DFT results

When Sr<sub>2</sub>Cu<sub>2</sub>O<sub>5</sub> (Pbam) is calculated with r2SCAN, the pressure coefficient of the highest-frequency mode is 6.1 cm-1/GPa, the mode Grüneisen parameter γ(ω<sub>max</sub>) is 1.29, the minimum mode Grüneisen parameter for frequencies at or above 50 cm-1 is 0.68 and the bulk modulus is 123 GPa. When CaCuO2 (Cmcm) (at 300 K) is calculated with r2SCAN, the frequency at 50% cumulative lattice thermal conductivity for 100 nm grains is 115 1/cm and the frequency at 90% cumulative lattice thermal conductivity for 100 nm grains is 283 1/cm. When SrLa<sub>4</sub>ON<sub>4</sub> (I4/m) is calculated with r2SCAN with spin–orbit coupling (remark: The undoped crystal's own electrons and holes change the coefficient by 10 μV/K or more up to 10¹⁸ per cm³ at 600 K and up to 10¹⁹ at 900 K, and the second set's often at heavier doping and lower temperature too. Those values, of which some even have their sign reversed, hang on the gap, and on giving electrons and holes the same relaxation time. r2SCAN usually makes a gap too narrow. HSE06 gives these bands a gap of 1.31 eV), the intrinsic S at T = 600 K (DOS scattering model) is -595 uV/K and the intrinsic S at T = 900 K (DOS scattering model) is -423 uV/K. When CdGa4Sb4Se (R3m) (at 600 K) is calculated with r2SCAN+rVV10, the phonon frequency below which 50% of the heat is carried is 40 1/cm and the phonon frequency below which 90% of the heat is carried is 85 1/cm. We ran r2SCAN+rVV10 and r2SCAN on Mg<sub>2</sub>CdSe<sub>3</sub> (Cc) and found that its highest electromechanical coupling k² in the thickness-shear mode is 3.5 %, its maximum effective transverse piezoelectric stress constant of a clamped thin film is 0.26 C m⁻² and its largest energy harvesting figure of merit e<sub>31</sub>,f²/ε is 1.0 GPa. We ran r2SCAN+rVV10 on SrAg2SnSeS3 (P1) (at 300 K) and found that its lattice contribution to the thermal conductivity along a within one grain of size 100 nm is 0.47 W/mK, its lattice contribution to the thermal conductivity along b within one grain of size 100 nm is 0.47 W/mK and its c-axis κ<sub>ph</sub> within one 100 nm crystallite is 0.52 W/mK. We ran HSE06 with spin–orbit coupling on Y3SbO3 (C2/m) and found that its intrinsic Seebeck coefficient at 600 K is 737 uV/K and its intrinsic Seebeck coefficient at 900 K is 522 uV/K. When Ba<sub>2</sub>Sr<sub>2</sub>P<sub>2</sub>O (I4/mmm) is calculated with HSE06 with spin–orbit coupling, the intrinsic a-axis conductivity per unit relaxation time (σ<sub>a</sub>/τ) at T = 600 K is 4.3e-05 ×10¹⁸ per Ω m s, the intrinsic a-axis conductivity per unit relaxation time (σ<sub>a</sub>/τ) at T = 900 K is 0.0041 ×10¹⁸ per Ω m s, the σ<sub>c</sub>/τ (undoped, 600 K) is 9.4e-06 ×10¹⁸ per Ω m s and the σ<sub>c</sub>/τ (undoped, 900 K) is 0.00088 ×10¹⁸ per Ω m s.